Computed values

MgB4 in Pnma | DFT-r2SCAN | modulus of rigidity (G) 120 GPa | Young's modulus 289 GPa